| formula | symmetry | system | theory | remark | result |
|---|---|---|---|---|---|
| hydroxylated anatase TiO2(001), with 4.7 terminal OH per nm² | - | O atom (bonded to H and C, and to Ti of the surface) of intact adsorbed BuOH, coverage 0.78 per nm² | HSE06 ΔSCF on r2SCAN+rVV10 geometries | the real surface's full reconstruction is left out | EB(O 1s) (adsorbate-free surface E_vac = 0, calibrated to one experimental line) 539.14 eV; ΔBE(O 1s) vs. the substrate peak 3.38 eV |
| Mg and Hf co-doped wurtzite GaN (16.7% and 16.7% of cation sites, respectively) | - | (0001) film, 0% biaxial strain, one Ga32Mg8Hf8N48 SQS | r2SCAN+rVV10 | - | average Bader charge per Ga atom 1.65 e; average Bader charge per Mg atom 1.70 e; average Bader charge per Hf atom 2.33 e; average Bader charge per N atom -1.77 e |
| HCHO adsorbed on a (0001) ruthenium surface already carrying 2.5 acetylacetonate groups per square nanometer | - | 1.59 nm² cell, acac: acetylacetonate | r2SCAN+rVV10//rev-vdW-DF2 | the same calculation in rev-vdW-DF2 missed its lab check on clean surfaces | ΔE_ads (negative for stable adsorption) -1.51 eV |
| AlN(10-10) with 6.5 × 10¹⁴ OH cm⁻² replaced by Br, starting from one OH per top Al and one H per top N | - | removal of one surface atom as AlBr3(g), surface unit cell of 0.93 nm² | RPBE//r2SCAN+rVV10 | not checked against measurements; an upper bound; the starting surface has a lower form | lowest removal energy found among the sites, with any ligands supplied by the surface 2.13 eV |
| C adsorbed at the Ni termination of δ-Ni2Si(100) (b < a < c axis convention) in the presence of 13.4 pre-adsorbed Si per nm² | - | 1.05 nm² surface supercell | optB88-vdW//rev-vdW-DF2 | the same calculation in rev-vdW-DF2 missed its lab check on clean surfaces | E_f (vs. CH4(g), H2(g)) 1.90 eV; change in adsorbate binding energy from the clean surface (positive = weakened, negative = strengthened) -0.68 eV |
| amorphous ternary oxide containing indium and zinc in a mole ratio of 1 to 1 | - | Zn atom (bonded to 5 O; to 4 O without the defect; 3.57 Å from the defect) at an O vacancy with one H 2.0 Å away (charge -1; as H on metal; the missing O was bonded to 3 In and 1 Zn; the metals nearest to the vacant site are Zn at 1.5 Å, In at 2.0 Å, In at 2.3 Å, In at 2.8 Å and In at 3.0 Å) | LAK on r2SCAN geometries | such values missed their lab check; a learned potential made the glass; it may ionize in a larger cell; metals trap two of the electrons, and in HSE06 such forms are almost never as stable as charge +1 | C_Q(⁶⁷Zn) -7.8 MHz |
| Ag/Mg(0001) (single adatom, B step, triangular microfacet) | - | - | transition-state theory on PBEsol with r2SCAN+rVV10's prefactor | the same calculation in r2SCAN+rVV10 missed its lab check on barriers; the adatom is metastable, as it's lower once it enters or rearranges the surface; only a scale, as the barrier is under 3 kT | on-terrace surface-diffusion hopping rate per path at 25 °C 5e+11 s⁻¹; on-terrace surface-diffusion hopping rate per path at 100 °C 6.1e+11 s⁻¹; on-terrace surface-diffusion hopping rate per path at 250 °C 7.6e+11 s⁻¹; on-terrace surface-diffusion hopping rate per path at 400 °C 8.6e+11 s⁻¹ |
| Si0.5Ge0.5(100)-2×1 passivated with one hydrogen atom per dimer atom | - | recoil ejection of H from the surface, outward normal impulse on the hydrogen atom, bound to 1 surface silicon atom and recessed 0.08 Å from the highest atom, 1.22 nm² simulation cell at 0 K | PBEsol on r2SCAN geometries | not checked against measurements | unrelaxed removal energy of neutral H (all atoms fixed) 3.50 eV |
| amorphous Ga-Zn oxide (Ga:Zn = 1:5) | - | O atom (bonded to 4 Zn; 2.90 Å from the defect) at an O vacancy holding one H (charge +1; as H on metal; the missing O was bonded to 4 Zn; nearest metals Zn at 1.6 Å, Zn at 2.0 Å, Zn at 2.1 Å, Zn at 2.9 Å and Zn at 3.5 Å) | DFT-r2SCAN | not checked against measurements; a learned potential made the glass; without the cell's charged background, about 0.2 eV higher per unit of positive charge; with the core hole its sign may differ | initial-state O 1s core-level shift (CLS) from the mean O binding energy in the defect-free film -0.16 eV; initial-state O 1s core-level binding energy shift relative to the same atom in the defect-free structure -0.22 eV |
| gas-phase protolysis Hf(N(CH3)2)3Cp + CH3OH → Hf(N(CH3)2)3(CH3O) + CpH | - | - | PBE0-D3(BJ)//ωB97X-D3(BJ) | the same calculation in ωB97M-V missed its lab check on transition metals' reaction enthalpies | 298 K reaction enthalpy 11.2 kJ mol⁻¹ |
| TiF4(a) → TiF3(a) + F(a) on Ti5Si3(0001)-Si/Ti | - | - | harmonic transition-state theory on optB88-vdW//rev-vdW-DF2 | the same calculation in rev-vdW-DF2 missed its lab check on barriers; the program warned about an electronic state; the saddle has no imaginary mode on a rigid slab | log10(k1/s⁻¹), forward step, T = 200 °C 12.2; log10(k1/s⁻¹), forward step, T = 300 °C 12.3; log10(k1/s⁻¹), forward step, T = 400 °C 12.3; common logarithm of the rate constant of the back reaction in s⁻¹ per site, at 300 °C and unit coverages 2.3 |
| gaseous Se(SiH3) | - | name: (silyl)selenium | G0W0@ωB97X-D3(BJ)//ωB97X-D3(BJ) | not checked against measurements | binding energy of occupied level 1, counted from the highest, with levels of like energy grouped 9.3 eV; binding energy of occupied level 2, counted from the highest, with levels of like energy grouped 9.7 eV; binding energy of occupied level 3, counted from the highest, with levels of like energy grouped 10.7 eV; binding energy of occupied level 4, counted from the highest, with levels of like energy grouped 11.4 eV; binding energy of occupied level 5, counted from the highest, with levels of like energy grouped 11.8 eV; binding energy of occupied level 6, counted from the highest, with levels of like energy grouped 13.1 eV |
| ordered Hf0.5Zr0.5O2 | Pc, No. 7 | Al substituting for Zr paired with W substituting for Hf (Al_Zr–W_Hf), polar orthorhombic phase, Hf and Zr in alternate (001) planes, charge -3, spin 1, about C1 symmetry, nucleus: Zr with 7 O at 2.06 to 2.45 Å and 1 W at 2.77 Å, 2.77 Å from the atom with the most spin | DFT-HSE06 | hardly checked against measurements for such a metal; the isotropic part is numerically unsure by about 3 MHz; the isotropic part lacks core polarization | ⁹¹Zr Fermi contact term A_iso 2.90 MHz |
| amorphous ternary oxide containing gallium and zinc in a mole ratio of 2 to 1 | - | Ga atom (with a share of the trapped electrons; neighbours O at 1.88, 1.89 and 1.95 Å; nearest metal Ga at 2.62 Å; 1.5 Å from the defect) at an O vacancy (charge 0; the missing O was bonded to 2 Ga and 1 Zn; nearest metals Ga at 1.5 Å, Ga at 1.5 Å, Zn at 2.3 Å, Ga at 2.9 Å and Ga at 3.3 Å) | LAK on r2SCAN geometries | such values missed their lab check; a learned potential made the glass | ⁷¹Ga QCC (C_Q) 18.3 MHz; EFG asymmetry parameter η 0.82 |
| interstitial oxygen in amorphous indium gallium zinc oxide (In:Ga:Zn = 2:1:1) | - | site hosting a peroxo group at defect charge 0, one O having Ga and In neighbors at 2.01 and 2.18 Å respectively, its partner three In at 2.20, 2.21 and 2.60 Å | DFT-r2SCAN | a learned potential made the glass; not checked against measurements, and a related check on crystals missed; a single hole may be bound too weakly; one site in one model; includes a lasting rearrangement of the glass | effective U parameter (correlation energy) -0.70 eV |
| amorphous Al2O3 on amorphous InGa3Zn2O8 | - | Al atom (bonded to 5 O at 1.78 to 2.02 Å; 4.0 Å from the defect's centre; 0.1 Å into the amorphous InGa3Zn2O8 from the interface) at an O vacancy with added S (charge +6; 0.3 Å into the amorphous InGa3Zn2O8 from the interface) in a stack | HSE06 ΔSCF | atoms' shifts narrowly missed their lab check; one small model of the interface; includes a wider rearrangement of the stack; an unsure alignment; atoms move off their sites; the passivant doesn't stay bonded at the defect; the frozen core made Al's shifts 12% off in test molecules; includes this model's interface dipole | core-level shift (CLS) of Al 2p from its mean binding energy inside the pristine (defect-free) amorphous Al2O3 0.65 eV |